Calculations on an isolated F⁰–Sr⁰ atom pair (lowest electronic state found, head-on collision, by centre-of-mass energy) with scalar-relativistic LDA (remark: not checked against measurements) yield a closest-approach distance at 1000 eV of 0.4427 Å and a closest-approach distance at 3000 eV of 0.2891 Å.
Calculations on the transition state of the gas-phase protolysis Rh(cod)Cp + CH3OH → Rh(CH3O)(cod) + CpH (singlet path; cod: 1,5-cyclooctadiene) with ωB97X-D3(BJ) yield a r(Rh–C) for the bond being broken of 2.38 Å, a bond order (Mayer) of the Rh–C bond undergoing cleavage of 0.65, a r(H–O) for the bond being broken of 1.38 Å, a bond order (Mayer) of the H–O bond undergoing cleavage of 0.25, a forming Rh–O bond length of 2.03 Å and a Mayer bond order between the bond-forming Rh and O atoms of 0.39.
Calculations on an isolated Mn⁰–Te⁰ atom pair (lowest electronic state found, classical scattering by the repulsive part of the potential, Mn striking Te at rest, by laboratory energy) with scalar-relativistic r2SCAN (remark: not checked against measurements) yield a nuclear stopping cross section at 143 eV of 275 eV Å², a nuclear stopping cross section at 429 eV of 513 eV Å², a nuclear stopping cross section at 1431 eV of 895 eV Å² and a nuclear stopping cross section at 4292 eV of 1410 eV Å².
With HSE, we obtain for an adatom of Na on free-standing monolayer 2H-MoSe2 (remark: such sites, shapes and spins missed their lab check) a M_tot (spin only, q = +1) of 0.0 μB, a d(Na–Se) to the nearest neighbour at q = +1 of 2.94 Å, a Δz of Na above the outermost atomic plane (q = +1) of 2.23 Å, a Bader charge of the Na atom in charge state +1 of 0.91 e, a M_tot (spin only, q = 0) of 1 μB and a d(Na–Se) to the nearest neighbour at q = 0 of 2.88 Å.
With r2SCAN+rVV10, we obtain for a neutral Ge atom on Si's site in clean Si(001)-2x1 surface whose first and second atomic layers are Ge (2.36 nm² cell) a mean length of the Ge atom's bonds to the host (in the third atomic layer (between the dimer rows)) of 2.42 Å, a mean length of the Ge atom's bonds to the host (in the third atomic layer (under a dimer row)) of 2.44 Å, a mean length of the Ge atom's bonds to the host (in the fourth atomic layer (between the dimer rows)) of 2.40 Å, a mean length of the Ge atom's bonds to the host (in the fourth atomic layer (under a dimer row)) of 2.38 Å, an average bond length between a Ge atom in the sixth atomic layer and its host neighbors of 2.39 Å and a mean length of the Ge atom's bonds to the host (in the ninth atomic layer) of 2.39 Å.
Calculations on the bond-breaking step that turns adsorbed CH₂CC into adsorbed CHCC plus hydrogen adatom on Al/Ir-terminated IrAl(110) with optB88-vdW//rev-vdW-DF2 (remark: not checked against measurements) yield a reaction energy relative to isolated adsorbed species, without coadsorbate interactions of 0.58 eV.
Calculations on an O atom (bonded to 2 In and 1 Ga; 3.08 Å from the defect) at an O vacancy holding two H (charge +2; as one H on metal and a hydroxyl; the missing O was bonded to 2 In, 1 Ga and 1 Zn; nearest metals Ga at 1.9 Å, Zn at 2.4 Å, In at 2.7 Å, In at 3.0 Å and In at 3.7 Å) in a-InGaZnO (In:Ga:Zn = 3:2:1) with r²SCAN (remark: such values missed their lab check; a learned potential made the glass) yield an electric quadrupole coupling constant C_Q of the O-17 nucleus of 5.35 MHz and an EFG asymmetry parameter η of 0.61.
With HSE, we obtain for tin replacing cadmium (SnCd) in hexagonal CdSe (remark: spin-orbit coupling matters here, and is left out; a charge may not be stable) an ε(+2/+1) − Ev of 1.03 eV, an Ec − ε(+2/+1) of 0.56 eV, an ε(+1/0) − Ev of 1.25 eV and a donor ionization energy (+1/0) of 0.34 eV.
Calculations on SiH₂I₂ on an a-SiO₂ surface with an OH density of 4.1 nm⁻² (coverage 0.69 per nm², intact) with r2SCAN+rVV10 (remark: one small patch, and a learned potential made the glass; the surface is metastable, as it has a lower form) yield a surface deformation energy of 0.09 eV, an E(adsorbate in adsorbed geometry) − E(relaxed free adsorbate) of 0.03 eV, an E_int between the deformed adsorbate and surface of -0.82 eV, an adsorption energy contribution from nonlocal vdW correlation of -0.39 eV, a zero-point energy change upon adsorption (ΔZPE) of 0.01 eV and an ω_max of the adsorbate (harmonic) of 2294 cm^-1.
With r²SCAN, we obtain for hexagonal NbB₂ (r2SCAN structure) an average carrier speed at the Fermi level of 9.20 ×10⁵ m/s.
Calculations on RuAl (space group Pm-3m) (under a constant hydrostatic pressure of 4 GPa, in shear on (110) along [001], other stresses relaxed, stress and strain counted from the hydrostatic state) with r²SCAN (remark: run without spin, though a magnetic state lies lower at the highest stress) yield a minimum phonon frequency over q-points commensurate with a small supercell at a shear strain of 14% (excluding acoustic modes at Γ, imaginary given as negative) of 2.39 THz and a minimum phonon frequency over q-points commensurate with a small supercell at a shear strain of 17.5% (excluding acoustic modes at Γ, imaginary given as negative) of 1.25 THz.
Calculations on an isolated pair of neutral S and Ge atoms (lowest electronic state found, classical scattering by the repulsive part of the potential, by centre-of-mass energy) with scalar-relativistic Hartree-Fock (remark: not checked against measurements) yield a MTCS at 100 eV of 3.42 Å², a MTCS at 300 eV of 1.97 Å², a MTCS at 1000 eV of 1.01 Å² and a MTCS at 3000 eV of 0.476 Å².
Calculations on the gas-phase reaction Ru(PhEt)(dmbd) → Ru(PhEt) + dmbd (PhEt: ethylbenzene, dmbd: 2,3-dimethylbutadiene) with a collision-limit estimate on ωB97M-V//PBE0-D3(BJ) (remark: not checked against measurements; unsure, as CCSD(T) disagrees) yield a log10 of an upper bound on the high-pressure rate constant in s⁻¹ at 200 °C of -16.9, a log10 of an upper bound on the high-pressure rate constant in s⁻¹ at 300 °C of -10.3 and a log10 of an upper bound on the high-pressure rate constant in s⁻¹ at 400 °C of -5.7.
Calculations on Rh₂Sb (space group Pnma) (r2SCAN structure, axes b < a < c) with HSE yield an average carrier speed at the Fermi level of 3.16 ×10⁵ m/s.
With r²SCAN, we obtain for the fluorine-carbon pair (Fᵢ–C(Si)) in diamond cubic Si (space group Fd-3m) (charge -1, Cs but nearly C2v symmetry, local vibrational mode: the 3rd highest of 3) (remark: less sure, as it changed much in a smaller cell) a ¹²C→¹³C isotope shift of the harmonic frequency for the defect's C atom of -13.0 cm^-1.
Calculations on the reaction MoO2Cl2 → MoOCl2* + O* at a full inhibitor layer of acetic acid (bound by AcOH → C2H3O2* + ½ H2; 7.6 per nm²) on bare Ru(0001) surface (1.57 nm² cell) with r2SCAN+rVV10 (remark: not checked against measurements; the inhibitors move aside, over an unknown barrier) yield a transition-state level, with the zero of energy at the separated reactants of 1.54 eV, an increase in TS energy caused by the inhibitor, relative to the uninhibited surface, each at its best site of 4.60 eV and a reaction energy before product desorption, relative to the separated reactants of 1.02 eV.